{"formula": "a free-standing (-101) film of 10 cation layers cut from monoclinic (P21/c) ZrO2", "case": "bare", "xc": "r²SCAN+rVV10", "remark": "not checked against measurements", "mean bond distance from surface O to its 2 nearest-neighbor cations [angstrom]": 2.00, "average net atomic charge (Bader) of surface oxygen with 2 cation neighbors [e]": -1.29, "mean bond distance from surface O to its 3 nearest-neighbor cations [angstrom]": 2.11, "average net atomic charge (Bader) of surface oxygen with 3 cation neighbors [e]": -1.31}